First-principles data

Hf2N5Ti2Zr (C2/m)
functional: r2SCAN
cell length a: 9.903 Å
length of lattice vector b: 4.447 Å
unit-cell parameter c: 7.006 Å